Calculated properties

| Formula | Symmetry | System | Theory | Remark | Result |
|---|---|---|---|---|---|
| monoclinic Hf3 N5 Zr2 | No. 12 | - | DFT (PBEsol) | - | unit-cell edge length a 10.60 Å; b lattice parameter 3.195 Å; cell parameter along the c axis 7.836 Å |
| monoclinic Pb4 S4 Sn1 Te1 | No. 8 | - | DFT (PBEsol) | - | mass density 7.466 g/cm3; mean nearest-neighbor separation 2.893 Å; unit-cell edge length a 13.97 Å; b lattice parameter 4.228 Å; cell parameter along the c axis 10.39 Å; lattice parameter β (conventional cell) 119.3 ° |
| Bi1 Sb1 Se1 Te2 | - | neutral Bi on the Se site in a sheet, 20-atom cell, from the pure elements | DFT-LDA | doubtful: it includes the strain energy of another functional's geometry | defect formation energy 1.77 eV |
| Ni4ZnCdO8 | I-4 | - | HSE06 hybrid DFT | - | maximum local spin moment 0.877 μB |
| rhombohedral In2 S1 Se1 | No. 160 | neutral Se self-interstitial, 28-atom cell, from the pure elements | PBE+D3(BJ) | - | defect formation energy 1.43 eV |
| monoclinic O6 Se2 Sn1 | No. 14 | substitutional N impurity at the O site (site 2 of 3), 8.33% N | DFT (PBE) | - | net magnetic moment of the simulation cell (spin only) 1 μB; maximum local spin moment 0.877 μB |
| monoclinic Ag1 Al5 Cu2 Ir2 | No. 8 | neutral missing Cu atom (10-fold site), 30-atom cell | DFT (PBE) | - | mean outward relaxation of the nearest neighbours around the defect -0.034 Å; maximum displacement of a host atom from its unrelaxed position 0.295 Å |
| Sb4S3Se3 | Pmc21 | sheet, 1 layer | PBE0@PBE | doubtful | VBM depth below vacuum 6.02 eV |
| orthorhombic Au1 Cu1 Na6 O4 | No. 65 | neutral missing Na atom (site 2 of 4), 48-atom cell | RPBE | - | net magnetic moment of the simulation cell (spin only) 0.997 μB; maximum local spin moment 0.123 μB |
| orthorhombic As4 Ga2 In4 N1 P1 | No. 21 | - | revTPSS | doubtful: it includes the strain energy of another functional's geometry | enthalpy of mixing ΔH_mix from the I-4m2 end members In2GaPAs2 and In2GaNAs2 -4.670 meV atom⁻¹ |
| Fe | - | (110) film, about 8 Å thick | WC | - | magnetic moment 2.43 μB/atom |
| Y2C2IBr | - | sheet | rSCAN | doubtful: it includes the strain energy of another functional's geometry | formation energy per atom -1.29 eV atom⁻¹ |
| mohite (Cu2SnS3) | - | (010) slab, 5.6 Å film | r2SCAN meta-GGA | - | work function φ 4.96 eV |
| tetragonal Al1 Ga1 La2 O6 | No. 87 | (100) slab, 5.4 Å film | revPBE+D3(BJ) | - | electron affinity 2.18 eV |
| monoclinic Al5 B2 P7 | No. 8 | substitutional Hg impurity at the Al site (site 1 of 3), 1 in 10 | r2SCAN meta-GGA | - | unit-cell edge length a 6.483 Å; b lattice parameter 25.76 Å; cell parameter along the c axis 3.605 Å; average distance from the dopant site to its 4 nearest neighbors 2.499 Å; atomic volume change ΔΩ/Ω_0 0.860 % |
| cubic Fe3 Ru1 | No. 221 | - | PET-OMat-S (machine-learned potential) | - | average volume per atom 11.4 Å³ per atom |